Computed values

one Sn atom on free-standing graphene with a six-atom hole (one ring) whose 6 rim atoms each carry one H, where it lands | r2SCAN+rVV10 | Bader charge of Sn: 0.69 e | atomic moment of tin by Hirshfeld analysis: 0.00 Bohr magnetons | total magnetic moment: 0 Bohr magnetons | nearest-neighbour Sn–C distance: 2.41 angstrom
Mg_Ti in TiSi$_{2}$(111) (C54 phase, Si-terminated, site depth 1.0 Å), lattice constants ordered a < b < c | RPBE on rescaled rev-vdW-DF2 geometries (remark: the same calculation in rev-vdW-DF2 missed its lab check on pure metals; the clean surface is partly reconstructed) | reaction energy ΔE for host + Mg(s) → Mg-substituted host + Ti(s): 1.71 eV | segregation energy E$_{seg}$ with respect to the same type of site at a depth of 4.7 Å (negative if this site is favoured): -1.03 eV
TaN [P-6m2], WC-type structure, in shear on (11-22) along [11-2-3], other stresses relaxed | PBEsol | Cauchy shear stress at 1.4% shear strain: 4.05 GPa | Cauchy shear stress at 3.5% shear strain: 10.0 GPa | Cauchy shear stress at 7% shear strain: 19.6 GPa | Cauchy shear stress at 10.5% shear strain: 28.4 GPa | Cauchy shear stress at 14% shear strain: 36.4 GPa | Cauchy shear stress at 17.5% shear strain: 43.1 GPa
MoOI2 adsorbed on Mo(111) | rev-vdW-DF2 (remark: a bond is so stretched that an adsorbate may be little more than its pieces) | shortest Mo-Mo bond length at the adsorbate/surface interface: 2.49 angstrom | shortest I–Mo bond length between adsorbate and surface: 2.85 angstrom | shortest O–Mo bond length between adsorbate and surface: 2.04 angstrom | Mo–I bond distance in the adsorbate: 2.88 angstrom | Mo–O bond distance in the adsorbate: 1.98 angstrom
a-TiO$_{2}$ (4.1 OH/nm²) after the reaction O-H* + Ru(tmm)(CO)$_{3}$ → O-Ru(CO)$_{3}$(tmm·H)*, reaction Ru(CO)3(tmm·H)* + H2 → RuH(CO)3(tmm·H)* + H* (with that H on an atom that held the fragment, and then RuC7H8O3 leaves to the gas), lateral cell area 1.46 nm², under 10 Pa of gas | transition-state theory on ωB97M-V//r2SCAN+rVV10 (remark: not checked against measurements; a lower path may exist; one patch of a glass that a learned potential made) | Arrhenius E$_{a}$ of the reaction from the adsorbed state at 250 °C: 1.16 eV | log10 of the rate constant from the adsorbed state in s⁻¹ at 250 °C: 0.9 | decadic logarithm of the reverse reaction rate constant, k in s⁻¹, at 250 °C: -0.7 | log10 of the probability of reaction per gas-surface collision at 250 °C: -12.7
InGaZnO$_{4}$ [P2/m], vacancy–hafnium defect pair (v$_{\mathrm{Zn}}$–Hf$_{\mathrm{In}}$), Ga and Zn ordered in rows, charge 0, spin 1/2, on the In site with 6 O at a mean 2.19 Å, about C1 symmetry, nucleus: Ga with 4 O at 1.84 to 1.88 Å, 2.42 Å from the atom with the most spin | DD-PBE0 on HSE06 geometries (remark: this charge is never the stable one; the isotropic part lacks core polarization) | isotropic hyperfine parameter a(⁶⁹Ga): -55.4 MHz | b(⁶⁹Ga) (axial hf term, A∥ = a + 2b): 1.03 MHz
[Ca(HO$_{2}$)(OH)(H$_{2}$O)$_{5}$] dissolved in water, pentagonal bipyramidal, singlet, ligand bound by 1 OH, protonated at coordinated O; ligand, in any protonation state: peroxide | B3LYP-D4/C-PCM with 12 explicit outer waters | mean bond length from Ca to the ligand's OH: 2.474 Å | mean calcium–oxygen distance for coordinated OH⁻: 2.314 angstrom | average Ca–O$_{w}$ bond distance: 2.476 angstrom | number of hydrogen bonds donated to outer-sphere water molecules: 9 | number of H-bonds accepted by the solute from the outer waters: 5
aqueous silicon–hydrogen bond oxidation in the SiH(GeH$_{3}$)$_{2}$–H cluster model of SiGe with H$_{2}$O$_{2}$ as the oxidant, 3 additional explicit water molecules, 1 M etchant, stepwise oxidation | ωB97M-V/C-PCM//B3LYP-D4 (remark: this method missed its lab check) | ΔG of the reactant complex vs. separated reactants (25 °C): 38.8 kJ mol⁻¹ | G(adduct intermediate) − G(separated reactants) at 25 °C: 113.6 kJ mol⁻¹ | TS2 free energy at 25 °C referenced to infinitely separated reactants (H-O bond making, Si-H and O-O bond breaking): 146.8 kJ mol⁻¹ | product-complex free energy at 25 °C, referenced to the free reactants: -384.3 kJ mol⁻¹
amorphous GeS2, one H2 molecule, at one cell's lowest site, centred 3.26 Å from the nearest atom of the undisturbed glass, closest contact H to S 3.18 Å | rev-vdW-DF2 on r2SCAN+rVV10 geometries (remark: not checked against measurements; a learned potential made the glass) | E(host + dissolved gas) − E(host) − E(free gas): -0.12 eV
free-standing (111) slab of polar orthorhombic (Pca21) Hf$_{0.5}$Zr$_{0.5}$O$_{2}$ with 5 cation layers, [001] polar axis, Hf and Zr on alternating atomic planes, H$_{2}$O adsorbed on both surfaces at 6 per 45 Å² each | r2SCAN+rVV10 (remark: not checked against measurements) | parent-crystal ΔE vs. bulk monoclinic (P21/c): 38.7 meV per cation
H⁺ release by C$_{5}$H$_{10}$NO$_{4}$⁺ in water to form its conjugate base C$_{5}$H$_{9}$NO$_{4}$, ligand, in any protonation state: L-glutamate | DLPNO-CCSD(T)/CBS//B3LYP-D4 plus ωB97M-V/SMD solvation with no outer waters and a literature proton hydration energy (remark: the same calculation in ωB97M-V/SMD missed its lab check; the method's mean absolute error on like measurements is 3.2 log units) | ionisation constant pKa at 25 °C: 2.5
clean RuAl(110), surface Ru atom (bonded to H, 6 Al and 4 Ru, and to Si of the adsorbate; 0.1 Å above the adsorbate-free surface's top heavy atom) beside reacted SiHMe3 (split into C2H6Si (on Ru), H (on Ru) and CH3 (on Ru)), 1.00 nm⁻² coverage | RPBE ΔSCF on r2SCAN+rVV10 geometries (remark: its lab check passed, but had no case like this; other products may be lower) | ΔBE(Ru 3d5/2) vs. the substrate peak: 0.37 eV